DFT results

Formula  Space group  System  Method  a [Å]  c-axis length [Å]  Density ρ [g/cm3]  Mean nearest-neighbour (NN) spacing [Å]  Shortest Zn–neighbor distance in the first coordination shell [Å]  Longest Zn bond length in the first coordination shell [Å]
trigonal Zn2MgO3  P-3m1  (0001)-plane biaxial strain: +1.5%  PBEsol  3.057  7.265  5.735  2.133  2.146  2.155